Calculated properties

Task: estimate the PBE result for Ru₂GeSi [P2₁].
Answer: average first-shell bond length around the Ru site 2.696 Å